ZrN (#225), tensile axis [111], superimposed isotropic tension held at 2 GPa, remaining stresses relaxed, with the hydrostatically expanded crystal as the stress and strain reference by r²SCAN → Zr-N bond length (most elongated bond of this type) under a tensile strain of 12.5% 2.358 Å, Zr-N bond length (most elongated bond of this type) under a tensile strain of 15% 2.374 Å, Zr-N bond length (most elongated bond of this type) under a tensile strain of 17.5% 2.392 Å